Q: What does PBEsol give for C$_{5}$Ge$_{3}$ (space group Cm) (remark: doubtful: the cell and its end members may not have kept one structure)?
A: The ΔH$_{mix}$ from the P63/mmc end members Ge and C is 701.6 meV/atom.